Simulation summary

compound; symmetry; system; method; remark; result
cubic strontium titanate; -; substitutional Na impurity at the Ti site (NaTi); r2SCAN; -; Bader charge of the Na atom (defect charge +1) 0.87 e
2H-molybdenum ditelluride; #194; substitutional Na impurity at the Mo site (NaMo); r2SCAN+rVV10; this charge state isn't settled; "Bader charge of the Na atom (defect charge 0) 0.79 e; Bader charge of the Na atom (defect charge -1) 0.79 e; Bader charge of the Na atom (defect charge -3) 0.79 e"